r²SCAN+rVV10 run on amorphous Y35Si30B20Al15 oxide (remark: a learned potential made the glass) finished: density = 3.573 g/cm³, Young's modulus = 90.2 GPa, mean coordination of the cations = 4.77, mean bond length = 1.953 Å, formation energy = -3.26 eV/atom
a learned potential run on amorphous La50Si37Al13 oxide finished: density = 4.621 g/cm³, number density = 67.72 atoms/nm³, mean coordination of the cations = 5.674
r²SCAN+rVV10 run on amorphous Al53B39La8 oxynitride with 45% N (remark: a learned potential made the glass) finished: density = 3.255 g/cm³, Young's modulus = 133 GPa, mean coordination of the cations = 4.01, mean bond length = 1.831 Å, formation energy = -2.17 eV/atom
r²SCAN+rVV10 run on a-Hf28.2Lu12.1O29.8N29.8 (remark: a learned potential made the glass) finished: density = 10.02 g/cm³, Young's modulus = 151 GPa, mean coordination of the cations = 5.77, mean bond length = 2.176 Å, formation energy = -2.70 eV/atom
a learned potential run on amorphous aluminum silicon tantalum oxide (Al0.56Si0.26Ta0.18O1.81) finished: density = 3.699 g/cm³, number density = 74.55 atoms/nm³, mean coordination of the cations = 4.438
r²SCAN+rVV10 run on amorphous Si75Y25 oxynitride with 40% N (remark: a learned potential made the glass) finished: density = 3.391 g/cm³, Young's modulus = 119 GPa, mean coordination of the cations = 4.52, mean bond length = 1.906 Å, formation energy = -2.37 eV/atom
r²SCAN+rVV10 run on amorphous zirconium titanium tungsten oxide (Zr0.5Ti0.33W0.17O2.17) (remark: a learned potential made the glass) finished: density = 5.339 g/cm³, Young's modulus = 109 GPa, mean coordination of the cations = 6.05, mean bond length = 2.030 Å, formation energy = -3.23 eV/atom
a learned potential run on a-Te-Sb (15 at.% Sb, balance Te) finished: density = 6.072 g/cm³, number density = 28.86 atoms/nm³, mean coordination = 3.05
r2SCAN run on Ti7Cu3 metallic glass (remark: a learned potential made the glass) finished: density = 5.619 g/cm³, mean coordination = 12.3, mean bond length = 2.804 Å, formation energy = 0.0472 eV/atom
r²SCAN+rVV10 run on amorphous silicon aluminum yttrium boron oxide (Si0.31Al0.25Y0.24B0.2O1.655) (remark: a learned potential made the glass) finished: density = 3.208 g/cm³, Young's modulus = 83.0 GPa, mean coordination of the cations = 4.52, mean bond length = 1.878 Å, formation energy = -3.15 eV/atom
r²SCAN+rVV10 run on amorphous Hf67Si28Al5 oxynitride with 50% N (remark: a learned potential made the glass) finished: density = 7.843 g/cm³, Young's modulus = 160 GPa, mean coordination of the cations = 5.27, mean bond length = 2.034 Å, formation energy = -2.45 eV/atom
r²SCAN+rVV10 run on a-Si-P-O (cation ratio Si:P = 83:17) (remark: a learned potential made the glass) finished: density = 2.329 g/cm³, Young's modulus = 60.8 GPa, mean coordination of the cations = 4.02, mean bond length = 1.611 Å, formation energy = -2.82 eV/atom
r²SCAN+rVV10 run on a-Si21.1Al12.6Zr6.9O28.5N30.9 (remark: a learned potential made the glass) finished: density = 3.478 g/cm³, Young's modulus = 171 GPa, mean coordination of the cations = 4.48, mean bond length = 1.860 Å, formation energy = -2.11 eV/atom
a learned potential run on a-Mg30.6Si16.5O31.8N21.2 finished: density = 2.869 g/cm³, number density = 85.93 atoms/nm³, mean coordination of the cations = 4.474
r²SCAN+rVV10 run on a-S-Te-Ge (34 at.% Te and 16 at.% Ge, balance S) (remark: a learned potential made the glass) finished: density = 3.887 g/cm³, Young's modulus = 17.1 GPa, mean coordination = 2.40, mean bond length = 2.394 Å, formation energy = -0.0731 eV/atom
r²SCAN+rVV10 run on a-Hf30Lu6.4Al3.6O30N30 (remark: a learned potential made the glass) finished: density = 9.563 g/cm³, Young's modulus = 160 GPa, mean coordination of the cations = 5.66, mean bond length = 2.133 Å, formation energy = -2.67 eV/atom